Relaxed structures from a DFT study of one Cr atom on free-standing monolayer 1H-MoS2 with two S vacancies, one in each face and as close as they can be, at 6% biaxial tension

They can include metastable forms and reference structures, such as a clean host or a free molecule. Learned potentials proposed many of the starting structures, and made any amorphous part.

A slab (CrMo27S52), relaxed in r2SCAN+rVV10:
80
Lattice="15.1323 8.7367 0 -15.1323 8.7367 0 0 0 17" pbc="T T F"
S -5.068 2.925 7.014
S 5.066 2.925 7.014
S -1.693 2.987 6.97
S 1.691 2.987 6.97
S -10.081 5.819 7.032
S -6.728 5.829 7.021
S -0.001 5.834 7.032
S 6.726 5.829 7.021
S 10.079 5.819 7.032
S -3.376 5.859 7.013
S 3.373 5.859 7.013
S -11.701 8.708 6.97
S -8.372 8.73 7.013
S -5.045 8.737 7.024
S -1.686 8.733 7.021
S 1.684 8.733 7.021
S 5.043 8.737 7.024
S 8.37 8.73 7.013
S 11.699 8.709 6.97
S -6.722 11.647 7.021
S -3.388 11.622 7.013
S -0.001 11.623 7.014
S 3.385 11.621 7.013
S 6.719 11.647 7.021
S -1.742 14.514 6.97
S 1.74 14.514 6.97
Mo -1.868 1.078 8.401
Mo 1.866 1.077 8.402
Mo -0.001 15.317 8.401
Mo -6.738 3.889 8.518
Mo -3.377 3.921 8.496
Mo -0.001 3.88 8.519
Mo 3.375 3.921 8.497
Mo 6.735 3.889 8.518
Mo -11.773 6.797 8.519
Mo -8.397 6.797 8.525
Mo -5.049 6.801 8.526
Mo -1.69 6.804 8.525
Mo 1.688 6.803 8.525
Mo 5.046 6.801 8.526
Mo 8.395 6.797 8.525
Mo 11.771 6.797 8.519
Mo -10.05 9.7 8.497
Mo -6.72 9.708 8.526
Mo -3.367 9.701 8.526
Mo -0.001 9.694 8.518
Mo 3.365 9.701 8.526
Mo 6.717 9.707 8.526
Mo 10.047 9.7 8.496
Mo -5.049 12.609 8.525
Mo -1.709 12.589 8.497
Mo 1.707 12.589 8.497
Mo 5.046 12.609 8.525
Cr -0.001 0 9.869
S -5.053 2.917 9.997
S -1.706 2.89 9.998
S 1.703 2.89 9.999
S 5.051 2.916 9.997
S -10.093 5.827 10.016
S -6.728 5.824 10.028
S -3.37 5.832 10.024
S -0.001 5.82 10.016
S 3.368 5.832 10.024
S 6.726 5.824 10.028
S 10.091 5.827 10.016
S -8.398 8.738 10.024
S -5.045 8.737 10.03
S -1.681 8.736 10.028
S 1.679 8.736 10.028
S 5.043 8.737 10.03
S 8.396 8.738 10.024
S -11.778 8.767 9.999
S 11.776 8.768 9.998
S -3.368 11.639 10.024
S -0.001 11.64 9.997
S 3.365 11.639 10.024
S -6.727 11.65 10.028
S 6.724 11.65 10.028
S -1.652 14.553 9.999
S 1.65 14.552 9.999
